Q: What does r²SCAN+rVV10 give for initially bare HfO2(-111) (monoclinic phase) + 0.8 HCl/nm² adsorbed (simulation cell with a 1.31 nm² cross-section parallel to the surface) (remark: from a provisional projection)?
A: The ICOHP_avg,before of retained O–Hf back bonds for surface O that ends up bonded to 1 added H is -7.00 eV and the back-bond strength as mean ICOHP after modification, intact O–Hf bonds of surface O bonded to 1 added H is -4.33 eV.